Simulation summary

We ran optB86b-vdW on NbP2 (niobium diphosphide) [C2/m, #12] (remark: doubtful: it includes the strain energy of another functional's geometry) and found that its ΔH_f is -0.76 eV atom⁻¹.

When intermetallic CoNi3Al4 [P4/mmm, #123] is calculated with r2SCAN+rVV10, the density of states within about 0.4 eV of the Fermi energy is 0.378 states/eV per atom, the spin polarisation in the vicinity of the Fermi level is -1.34 % and the largest atomic spin magnetic moment is 1.031 μB.

When Si replacing Ga (site 1 of 3) in strontium copper gallium germanide Sr2Cu3Ga4Ge [P-4m2, #115] (25% Si substitution) is calculated with WC, the density of states within about 0.4 eV of the Fermi energy is 0.335 states/eV per atom.

When Cd replacing Ga in intermetallic Sc2RhGa3 [P6_3/mmc, #194] (1 in every 18 substituted) is calculated with HSE06 hybrid DFT, the substitution energy E_sub is 1.21 eV.

We ran DFT (PBEsol) on a neutral Sr vacancy in strontium calcium manganese oxide SrCaMnO4 [I4mm, #107] (28 atoms/cell) (remark: doubtful) and found that its net spin magnetic moment per cell is 0.372 μB and its largest atomic spin magnetic moment is 2.050 μB.

We ran r2SCAN+rVV10 on Mo replacing Ta in tantalum iridium silicide TaIrSi [Pnma, #62] (1 in every 8 substituted) and found that its substitution energy E_sub is 1.00 eV.

When ordered Cs1.5Rb1.5Bi [P3m1, #156] is calculated with r2SCAN meta-GGA, the lowest optical phonon frequency at Γ (imaginary shown as negative) is 22.36 cm-1.

When a sheet of Be2H3BO5 [P1] (3 layers) is calculated with rVV10 (remark: doubtful), the workfunction is 2.85 eV.

When CdZn5S5Se [Cm, #8] is calculated with DFT (PBEsol), the theoretical largest E_g near the Fermi energy is 1.343 eV and the theoretical highest occupied to lowest unoccupied eigenvalue gap is 1.343 eV.

When ordered Cs0.5Na0.5CdSb [P-3m1, #164] is calculated with MACE-MPA-0 (machine-learned potential), the elastic tensor component C44 is 12.18 GPa, the Poisson's ratio from the Hill-averaged bulk and shear moduli is 0.280, the longitudinal sound velocity v_l (polycrystalline) is 2.780 km s⁻¹, the polycrystalline transverse sound velocity is 1.537 km s⁻¹ and the Debye temperature derived from elastic moduli is 158.2 K.

We ran SOGGA on a neutral Ni vacancy in intermetallic Co4Ni3 [P6_3/m, #176] (supercell size: 28 atoms, chemical potential limit: Ni-rich) (remark: doubtful: it includes the strain energy of another functional's geometry) and found that its formation energy is 2.14 eV.

When β-Sr2SiO4 [P21/c] is calculated with sX-LDA, the theoretical E_gap is 5.98 eV.

We ran SOGGA on BaTiO3 (barium titanium oxide) [C222_1, #20] (remark: doubtful: it includes the strain energy of another functional's geometry) and found that its ΔH_f is -3.19 eV atom⁻¹. In the lab, BaTiO3 (P4mm) shows a formation enthalpy of -1659.8 kJ/mol (298 K).

When TlGeSbBr6 [P312, #149] is calculated with r2SCAN+SOC (remark: doubtful), the average electron effective mass is 0.60 m_e.

When the (010) surface of Ta3Nb2C5 [Immm] (8.9 Å film) is calculated with BEEF-vdW, the density of states within about 0.2 eV of the Fermi energy is 0.328 states/eV per atom.

We ran DFT (PBEsol) on Sn substituting for Bi in NiBiF5 [C2/c] (1 in 4) (remark: not the ground state) and found that its net spin magnetic moment per cell is 7 μB and its largest atomic spin magnetic moment is 1.615 μB.